1. SrV4O10 (P-1), (001)-oriented surface: r²SCAN+U Ead of H2O on a metal(loid) cation -0.50 eV, Ead of NH3 on a metal(loid) cation -0.59 eV, H2O adsorption energy minus NH3 adsorption energy on a metal/metalloid cation 0.10 eV
2. Bi2Fe4O9 (Pbam), (100)-oriented surface: r²SCAN+U (remark: with the H2O split) Ead of H2O on a metal(loid) cation -1.17 eV
3. Sr2GdMoO6 (P21/c), (010) surface: r²SCAN+U (remark: with the H2O split) Ead of H2O on a metal(loid) cation -2.39 eV
4. Fe4Ti2O9 (Cc), (010)-oriented surface: r²SCAN+U (remark: with the H2O split) Ead of H2O on a metal(loid) cation -1.86 eV, H2O adsorption energy minus NH3 adsorption energy on a metal/metalloid cation -0.19 eV
5. SrCa4O5 (C2/m), (31-2)-oriented surface: r2SCAN (remark: with the H2O split) Ead of H2O on a metal(loid) cation -1.28 eV, H2O adsorption energy minus NH3 adsorption energy on a metal/metalloid cation -0.75 eV
6. CaV4O8 (Cm), (010)-oriented surface: r²SCAN+U Ead of H2O on a metal(loid) cation -1.39 eV, Ead of NH3 on a metal(loid) cation -1.46 eV, H2O adsorption energy minus NH3 adsorption energy on a metal/metalloid cation 0.07 eV
7. Ba3Y2O6 (I4/mmm), (001)-oriented surface: r2SCAN (remark: with the H2O split) Ead of H2O on a metal(loid) cation -1.61 eV
8. PbMgCdO4 (Imma), (121)-oriented surface, on: cation: r2SCAN (remark: with the H2O split) Ead of H2O on a metal(loid) cation -2.37 eV
9. Sr4FeRh2O9 (P321), (10-10)-oriented surface: r2SCAN (remark: with the H2O split) Ead of H2O on a metal(loid) cation -3.05 eV, CO adsorption energy minus H2O adsorption energy on a metal/metalloid cation 2.65 eV
10. orthorhombic Gd2TiO5, (210)-oriented surface: r2SCAN (remark: with the H2O split) Ead of H2O on a metal(loid) cation -1.35 eV, H2O adsorption energy minus NH3 adsorption energy on a metal/metalloid cation -0.28 eV
11. tetrarooseveltite (bismuth arsenate), (001)-oriented surface: r2SCAN Ead of H2O on a metal(loid) cation -0.91 eV, Ead of NH3 on a metal(loid) cation -0.92 eV, H2O adsorption energy minus NH3 adsorption energy on a metal/metalloid cation 0.01 eV
12. Fe7Ti3O15 (P-1), (11-6)-oriented surface, on: cation: r²SCAN+U (remark: with the H2O split) Ead of H2O on a metal(loid) cation -1.68 eV, CO adsorption energy minus H2O adsorption energy on a metal/metalloid cation 1.25 eV
13. Sr2CrO5 (C2/m), (001)-oriented surface: r²SCAN+U Ead of H2O on a metal(loid) cation -0.86 eV, Ead of NH3 on a metal(loid) cation -0.76 eV, H2O adsorption energy minus NH3 adsorption energy on a metal/metalloid cation -0.10 eV
14. KV3O7 (C2/m), (001)-oriented surface: r²SCAN+U Ead of H2O on a metal(loid) cation -0.89 eV, Ead of NH3 on a metal(loid) cation -0.65 eV, H2O adsorption energy minus NH3 adsorption energy on a metal/metalloid cation -0.24 eV
15. Zn2InGaO5 (P63/mmc), (10-10)-oriented surface: r2SCAN Ead of H2O on a metal(loid) cation -1.14 eV, Ead of CO on a metal(loid) cation -0.48 eV, CO adsorption energy minus H2O adsorption energy on a metal/metalloid cation 0.66 eV
16. ilmenite-type CuVO3 (R-3), (0001) surface: r2SCAN Ead of H2O on a metal(loid) cation -0.68 eV, Ead of NH3 on a metal(loid) cation -1.01 eV, H2O adsorption energy minus NH3 adsorption energy on a metal/metalloid cation 0.33 eV